Crystal; Symmetry; Method; Average DOS within approximately ±0.2 eV of the Fermi level [states/eV per atom]
orthorhombic ScGeSe₃; Cmc2₁; DFT (LDA); 0.284